First-principles data

compound; space group; case; functional; remark; result
TcGa2Sn intermetallic; P21/c, No. 14; -; r2SCAN+rVV10; -; "volumetric mass density 7.58 g cm⁻³; cohesive energy (E_coh) 4.26 eV atom⁻¹"
ordered SnTe0.5S0.5; Pmn21, No. 31; temperature: 900, bands: hse06, doping: 19; r2SCAN's bands fitted to HSE06's (with spin-orbit coupling); -; bandgap of the input band structure (HSE06 with spin-orbit coupling, negative if the bands overlap) 0.80 eV
Fe2OS2Sr; Pmmn, No. 59; (101) face; r2SCAN; -; IP 3.67 eV
Fe2CoPt intermetallic; P4/mmm, No. 123; -; r2SCAN; -; mean atomic volume 12.7 A^3/atom
As2F16MgXe2; Pbam, No. 55; -; r2SCAN; -; electronic dielectric permittivity εel (r2SCAN meta-GGA) 2.10
MgHf2RhPt2Sb3; P3m1; -; r2SCAN with the gap of HSE06, with independent particles; -; "optical constant k of the film at 365 nm 2.29; film n at 365 nm 3.83"
Ba2CuMoO6 (barium copper molybdenum oxide); Cmc21, No. 36; -; r2SCAN+U; the magnetic order is undecided; "maximum atomic magnetic moment μ_max 0.66 μ_B; net magnetization 0.08 T; energy by which FM order is favored over the best competing order 0.0 meV per magnetic atom"
NaInSb2 (sodium indium antimonide); P-421m, No. 113; -; r2SCAN; -; magnetic moment per atom 0.00 μ_B/atom